DFT results

formula  symmetry  system  theory  mean radial shift ⟨Δr⟩ of the defect's first neighbours (negative if inward) [Å]  maximum host-atom displacement Δr_max [Å]
ordered TiVGe0.5Si0.5  P4mm, No. 99  neutral point defect Va(Ge), 24-atom cell  r²SCAN  -0.024  0.034
La3Ga3Al  P-1  neutral Al-on-Ga antisite (next to 1 Al and 1 Ga), 28-atom cell  r²SCAN  0.018  0.039